DFT results

* SrMoO4 [C2/c]: r²SCAN+D3(BJ)-ATM static relative permittivity 10.6 [experiment: SrMoO4 (I41/a): static permittivity 9.49 (ceramic, microwave frequency)]